Simulation summary

Within DFT (r2SCAN), KBaAsO₄ (Pnma) is found to have a mass density of 4.43 g/cm3, a signed distance to the hull of all other phases (positive above) of -21 meV/atom and a cohesive energy of 4.75 eV atom⁻¹.
InF3 (R-3c) (no spin) was studied in DFT (r2SCAN), where its mass density equals 4.83 g/cm3 and its cohesive energy equals 4.04 eV atom⁻¹. In the lab, InF3 (R-3c) shows a cohesive energy of 4.31 eV per atom (heats of formation). In the lab, InF3 (hexagonal, R-3c) shows a density of 4.39 g/cm³ (298 K).